Simulation summary

HSE06 gives Sr2In6Ge (No. 164) a V/N of 27.9 Å^3/atom. HSE06 predicts that Ge2ZrTiO6 (No. 6) has a V/N of 13.3 Å^3/atom. MS-B86bl gives CuNiAl (No. 156) a V/N of 12.4 Å^3/atom. HSE06 predicts that Ti2Mo5 (No. 12) has a V/N of 15.5 Å^3/atom.